When KCaBeBr5 in C2/c is calculated with r2SCAN+rVV10, the electron band mass is 0.46 m₀.
We ran r2SCAN+rVV10 shifted to the HSE06 gap on C14H12Fe2N2O6 in P21/c and found that its E_onset (direct absorption, α = 1/μm) is 3.57 eV, its calculated offset of the absorption onset above the band gap is 0.04 eV, its E_onset (direct absorption, α = 10/μm) is 3.60 eV, its α at 589 nm (direct transitions only) is 0.00 per μm and its ideal PCE at 0.5 μm absorber thickness (direct transitions only) is 0.9 %.
When Cs2Li2USe4 in C2/m is calculated with r2SCAN+rVV10, the mean Bader effective charge QB of Cs is 0.78 e, the mean Bader effective charge QB of Li is 0.87 e, the mean Bader effective charge QB of U is 1.99 e and the mean Bader effective charge QB of Se is -1.32 e.
When Tl4Ce3MnS8 in R-3m is calculated with r2SCAN+rVV10, the first-neighbor distance r(Mn–S) is 2.70 Å, the first-neighbor distance r(Ce–S) is 2.80 Å and the first-neighbor distance r(Tl–S) is 3.19 Å.
We ran r2SCAN+rVV10 on Rb3CeAc2S6 in C2/m and found that its formation energy is -2.2 eV/atom.
When Cs2SiSe3 in C2/m is calculated with r2SCAN+rVV10, the electron band mass is 1.40 m₀.
When LaV3O9 in C2221 is calculated with r2SCAN, the energy offset between the first and second valence bands is 0.00 eV.
We ran r2SCAN+rVV10 shifted to the HSE06 gap on LaSb3Se6 in P21/m and found that its calculated offset of the absorption onset above the band gap is 0.35 eV, its E_onset (direct absorption, α = 10/μm) is 2.05 eV, its α at 589 nm (direct transitions only) is 12 per μm and its ideal PCE at 0.5 μm absorber thickness (direct transitions only) is 23.4 %.
We ran r2SCAN on pure-silica zeolite A (SiO2) and found that its EFG Vzz (Si) is -0.74 ×10²¹ V/m² and its EFG asymmetry parameter η at the Si site is 0.18.
When C2H6Te2 in C2/c is calculated with r2SCAN+rVV10, the energy offset between the first and second valence bands is 0.28 eV.
When PtAg15 in P-6m2 is calculated with r2SCAN, the ε2^inter(0.5 eV) is 71, the ε2^inter(0.75 eV) is 24, the ε2^inter(1 eV) is 12, the ε2^inter(1.25 eV) is 6.0, the ε2^inter(1.5 eV) is 4.1 and the ε2^inter(2 eV) is 5.4.
When CaTiW(PO4)3 in Cc is calculated with r2SCAN+U, the C44 is 49.9 GPa, the C55 is 48.8 GPa, the C66 is 34.1 GPa, the C15 is -6.0 GPa, the C25 is 10.0 GPa and the C35 is -0.8 GPa.